| compound | symmetry | system | theory | remark | result |
|---|---|---|---|---|---|
| trigonal FePtNi | No. 156 | Ga_Pt center, 25% Ga | LDA | - | DOS within ~0.4 eV of EF 0.991 states/eV per atom; spin polarization P close to the Fermi level -39.79 %; net spin magnetization integrated over the cell 13.66 μ_B; largest single-site spin moment (m_max) 2.634 μ_B |
| monoclinic ordered W0.6Mo0.4Si2 | No. 12 | neutral V_Si center (next to 1 Mo, 5 Si and 4 W), 30-atom cell | SCAN | - | DOS within ~0.4 eV of EF 0.332 states/eV per atom |
| Ge | - | - | MS2 | - | DOS within ~0.4 eV of EF 0.017 states/eV per atom |
| Si4GeC3 | P-43m | - | SCAN | doubtful | DOS within ~0.4 eV of EF 0.092 states/eV per atom |
| cubic Sc4Ir7Si6 | No. 229 | neutral V_Ir center (6-fold site), 34-atom cell | PBE | - | DOS within ~0.4 eV of EF 0.479 states/eV per atom |
| tetragonal Mg6HgSn | No. 123 | Ga_Sn center, 1 in 4 | PW91 | - | DOS within ~0.4 eV of EF 0.390 states/eV per atom |
| ZrPtSi2 | Pmn21 | As substituting for Si (next to 4 Pt, 3 Si and 3 Zr), 6.25% As | LDA | - | DOS within ~0.4 eV of EF 0.359 states/eV per atom |
| orthorhombic NiGe | - | - | LDA (VWN) | - | DOS within ~0.4 eV of EF 0.340 states/eV per atom |